Computed values

formula; space group; method; result; expt.
Hg2Zn2OF6; Fd-3m; G0W0 with spin-orbit coupling; calculated band gap Eg 3.13 eV; -
Sr4Pt3Si5; P-6m2; DFT-r2SCAN; enthalpy of formation -0.91 eV per atom; -
europous fluoride; P63mc; DFT-r2SCAN; net magnetic moment μ 2.33 μ_B/atom; -
V5SnB2; I4/mcm; DFT-PBE; cell volume per atom 12.6 Å³/atom; -
NiCr2S2Cl4; C2/m; r2SCAN+rVV10; exchange splitting of the conduction band minimum 0.00 eV; -
NaZnIn2S4; R-3m; r2SCAN+rVV10; net magnetic moment μ 0.00 μ_B/atom; -
K4Au2Te; Cmmm; DFT-r2SCAN; "density 4.25 g/cc; atomisation energy per atom 2.44 eV per atom"; -
diiron trioxide; Imm2; r2SCAN+U; "density 4.81 g/cc; energy relative to the most stable decomposition products 71 meV atom⁻¹"; Fe2O3 (rhombohedral, R-3c): density 5.2749 g/cm³ (300 K)